Formula & Symmetry & Case & experimental value & Functional & Remark & Result \\
\hline
ZrTiTa2W2 & Pmna & 2 + 2 superlattice & - & PBE & doubtful & density of states within about 0.4 eV of the Fermi energy 0.750 states/eV per atom \\
ordered In0.5Ga0.5Se & - & atomically thin sheet, two layers, turned 180°, Se over In & - & HSEsol & - & theoretical energy gap 1.77 eV \\
rock-salt lead monoselenide & - & - & band gap 0.27 eV (halite) & GW (G₀W₀@PBE) & - & theoretical energy gap 0.67 eV \\
cadmium diiodide & - & atomically thin sheet, two layers, turned 180°, I over I & - & PBE+D3(BJ) & - & lattice parameter along the a axis 4.234 angstrom; mean NN distance 2.999 angstrom; out-of-plane distance between the outermost atoms 11.09 angstrom; spacing d between monolayer centers in the bilayer 7.608 angstrom \\
tantalum disulphide & - & atomically thin sheet, two layers, turned 180°, S over Ta & - & LDA & - & work function φ 6.19 eV \\
NiPtFe2 intermetallic & P4/mmm, No. 123 & 4 + 4 superlattice & - & PBE & - & total magnetic moment per atom 1.65 μ_B/atom \\
tin hafnium oxide SnHfO4 & Cmmm, No. 65 & - & - & mBJ & - & conduction-band effective mass 0.41 m0 \\
gallium aluminum oxide GaAlO3 & Cm, No. 8 & - & - & optB86b-vdW & doubtful: it includes the strain energy of another functional's geometry & enthalpy of formation -2.65 eV per atom \\